DFT results

compound, symmetry, case, theory, remark, result
IGZO (InGaZnO₄), P2/m, "vacancy–Si defect pair (VGa–SiGa), Ga and Zn ordered in rows, charge -2, C1 symmetry, local vibrational mode: the highest of 4, mainly a stretch of O-Si", r2SCAN meta-GGA, -, normalized kinetic energy distribution (KED) weight in the mode for a neighboring O atom 1.61 Å away from the defect's Si 0.52; mode kinetic energy fraction on the defect Si 0.41; normalized kinetic energy distribution (KED) weight in the mode for a neighboring O atom 1.65 Å away from the defect's Si 0.04
an isolated pair of neutral Xe and Hf atoms, -, "lowest electronic state found, relative to the separate atoms", scalar-relativistic Hartree-Fock, "not checked against measurements; lacks spin-orbit coupling, which matters here", interatomic potential energy U(r) at r = 2 Å 10.17 eV; interatomic potential energy U(r) at r = 2.2 Å 5.557 eV; interatomic potential energy U(r) at r = 2.4 Å 3.143 eV; interatomic potential energy U(r) at r = 2.6 Å 1.887 eV; interatomic potential energy U(r) at r = 2.8 Å 1.215 eV; interatomic potential energy U(r) at r = 3 Å 0.829 eV
SnF₂⁻ formation through loss of neutral NH₂ in DEA to gaseous SnF₂(NH₂), -, -, r2SCAN-D4//ωB97X-D3(BJ), not checked against measurements, "Eth (thermochemical, 0 K) -0.04 eV"
first transition state in the aqueous cleavage of the Si-O bond of Si(OH)3-OAs(OH)2 (a cluster model of arsenic-doped oxide) by H3PO4, -, "3 further explicit waters, etchant at 1 mol/L, associative path; at this point: Si-O forms", ωB97M-V/SMD//B3LYP-D4, -, WBI of the Si–O bond to the leaving group 0.69; intrinsic atomic orbital (IAO) charge on the Si center 1.88 e; IAO charge on the leaving O -0.95 e; WBI of the forming Si–O bond 0.27
a free-standing (010) film of 8 cation layers cut from monoclinic (P21/c) Hf0.5Zr0.5O2, -, "Hf and Zr in alternate planes, bare", r2SCAN+rVV10, not checked against measurements; the k-mesh can miss a band edge, ionisation energy on the higher-vacuum-level side 8.20 eV; E_vac − E_VBM at the surface with the lower E_vac 8.18 eV; EA (higher-vacuum-level surface) 4.15 eV; electron affinity (EA) on the lower-vacuum-level side 4.12 eV; calculated band gap (counting any surface states) 4.05 eV
"w-ZnO with 25% Mg on the cation sublattice, ordered as complete columns parallel to c", -, "stress-free, Zn36Mg12O48 cell", r2SCAN+rVV10, not checked against measurements, c-axis longitudinal acoustic velocity with piezoelectric stiffening 6.77 km/s
an O vacancy holding two H in amorphous In-Ga-Zn oxide (In:Ga:Zn = 4:1:1), -, mean over sites, r2SCAN meta-GGA, a learned potential made the glass; not checked against measurements; in r2SCAN it would probably ionise first at some sites, "Ea,min of a single metal-to-metal H hop, q = 0 0.83 eV"
gas-phase dissociative ionization e⁻ + SnCl2(OMe) → SnCl2 + OCH3⁺ (rearranged) + 2 e⁻, -, -, CCSD(T)//ωB97X-D3(BJ), not checked against measurements, "Eth (thermochemical, 0 K) 8.49 eV"
gas-phase reaction AlMe2Cl(PMe3) → AlMe2Cl + PMe3, -, -, a collision-limit estimate on r2SCAN-D4//PBE0-D3(BJ), not checked against measurements, log10 of the upper-bound first-order rate constant (s⁻¹) in the high-pressure limit at 200 °C 6.2; log10 of the upper-bound first-order rate constant (s⁻¹) in the high-pressure limit at 300 °C 8.3; log10 of the upper-bound first-order rate constant (s⁻¹) in the high-pressure limit at 400 °C 9.8
gaseous SiI2⁻, -, "doublet, anion of: diiodosilylene", ωB97X-D3(BJ), -, Hirshfeld atomic charge of Si -0.27 e; Hirshfeld charge on each I atom -0.37 e; Hirshfeld spin population on the Si atom 0.81; Hirshfeld Nα − Nβ for each I atom 0.10
zinc-blende gallium arsenide, -, "Ir interstitial (Irᵢ), net spin 2 μB at charge +1 and 1 μB at charge 0, in a metastable form at charge +1", r2SCAN meta-GGA, "the spin is unsure; other motions may carry the capture; from an extrapolated curve; such barriers missed their lab check, and real ones can be far lower", "activation barrier for capture of an electron at charge +1, Marcus model 0.28 eV"
tetragonal P42/nmc ZrO₂ with Ga substituting 6.25% of the cation sites and charge-compensating vacancies on 1.56% of the O sites, -, "clamped to the polar phase's (001) plane at -1% biaxial strain, in its own lowest orientation, one quasi-random Zr30Ga2O63 cell", r2SCAN+rVV10, -, crystal density 6.083 g cm⁻³; ω_eff of the polar phonons 236 cm⁻¹
solid Ni(C12H28NP2Te)2 (C12H28NP2Te has SMILES CC(C)P(N=P([Te-])(C(C)C)C(C)C)C(C)C), -, "molecular crystal, space group P-1, 1 formula unit per primitive cell", rev-vdW-DF2, "this method missed its lab check on differences between like compounds; melting and decomposition are ignored; this method overstates metal-organics' vapor pressures, on average over tenfold; this functional's sublimation energies depend on the pseudopotentials", log10 vapour pressure (Pa) at 25 °C -13.8; log10 vapour pressure (Pa) at 225 °C 0.1; log10 vapour pressure (Pa) at 275 °C 1.9; log10 vapour pressure (Pa) at 325 °C 3.5; T_sub(P_vap = 1 Torr) 554 K
the gas-phase dissociative ionization e⁻ + AlHEt → AlEt + H⁺ + 2 e⁻, -, -, ωB97M-V//ωB97X-D3(BJ), not checked against measurements, "Eth (thermochemical, 0 K) 15.34 eV"
amorphous In-Ga oxide (In:Ga = 2:1), -, "In atom (bonded to 5 O; 2.99 Å from the defect) at interstitial H (charge -1; as H on metal; nearest metals In at 1.9 Å, In at 1.9 Å, In at 2.8 Å, In at 3.0 Å and In at 3.3 Å)", r2SCAN meta-GGA, "such values missed their lab check, which had only other elements; a learned potential made the glass; usually not the lowest form at this charge; includes a lasting rearrangement of the glass", C_Q (e²qQ/h) of ¹¹⁵In -129 MHz; asymmetry parameter η of the electric field gradient tensor 0.29
one Ni atom on free-standing monolayer 1T-TiS2 with one S vacancy in the upper face, -, where it lands from below, r2SCAN+rVV10, the spin state depends on the k-mesh, "Hirshfeld atomic spin moment, Ni 0.01 μ_B; net spin moment 1.08 μ_B"
gas-phase dissociative ionization e⁻ + SnMe2(CF3) → SnMe(CF3)⁺ + CH3 + 2 e⁻, -, -, ωB97M-V//ωB97X-D3(BJ), not checked against measurements, "Eth (thermochemical, 0 K) 10.17 eV"
Ga(NH₂)₂ + H channel of gas-phase GaH(NH₂)₂ dissociation, -, -, CCSD(T)//ωB97X-D3(BJ), not checked against measurements, bond cleavage energy at 0 K 3.59 eV
"hydroxylated α-Al2O3(0001), with 15.3 bridging OH per nm²", -, "recoil ejection of OH from the surface, kick along the outward normal to the group OH as a whole, which has 2 O-Al bonds to the surface and whose O lies 0.86 Å below the highest atom, 1.37 nm² cell at 0 K, one trajectory after a recoil of 8.56 eV", r2SCAN molecular dynamics, the fragment may still share charge with the slab where its flight was stopped, increase in potential energy at t = 49.03 fs 5.17 eV; increase in potential energy at t = 57.86 fs 5.42 eV
β-gallium oxide, -, "vacancy–Si defect pair (VGa–SiGa), charge -1, spin 1/2, on the Ga site with 4 O at a mean 1.84 Å and the Ga site with 4 O at a mean 1.84 Å, about Cs symmetry, nucleus: O with 3 Ga at 2.01 to 2.07 Å, with the most spin", HSE06 hybrid DFT, this charge is never the stable one, isotropic ¹⁷O HFCC -51.0 MHz; uniaxial hyperfine constant b of the oxygen-17 nucleus (A∥ = a + 2b) -128 MHz; e²qQ/h for ¹⁷O -14.0 MHz; ηQ 0.02; site spin magnetisation (Voronoi-cell integration) 0.859 electrons; integrated s spin density inside the atomic PAW sphere 0.013 electrons
adsorbed CH₃C(C)O on the Si-terminated (011) surface of MnP-type RhSi (axis convention b < a < c), -, -, rev-vdW-DF2, -, "shortest interfacial C–Si bond, adsorbate C to surface Si 1.77 Å; shortest interfacial C–Rh bond, adsorbate C to surface Rh 2.15 Å; shortest interfacial O–Si bond, adsorbate O to surface Si 1.74 Å; d_max(C-C) within the adsorbate 1.49 Å; maximum C-H bond length within the adsorbate 1.10 Å; carbon–oxygen bond length in the adsorbate 1.35 Å"
dissociative electron attachment to gas-phase Mg(SiH₃)Cl yielding Cl⁻ and Mg(SiH₃), -, -, CCSD(T)//ωB97X-D3(BJ), not checked against measurements, "Eth (thermochemical, 0 K) 1.35 eV"
gaseous Mo(EtCp)(CO)(NO), -, name: carbonyl(ethylcyclopentadienyl)(nitrosyl)molybdenum, PBE0-D3(BJ)//ωB97X-D3(BJ), not checked against measurements; the double hybrid and the other functionals disagree, vertical IP 7.05 eV; first adiabatic ionization energy 6.72 eV
"O-vacancy defect in a sandwich of W(110), amorphous HfO₂ and W(110)", -, "5.8 Å from the electrode's outer plane at interface 1, in the amorphous HfO2, at a site bonded to 4 Hf, 8.8×10¹³ per cm²", HSE06 hybrid DFT, one site in one model; unstable Bader basins, "Bader charge transfer from defect to electrode, in electrons gained by the electrode 0.03"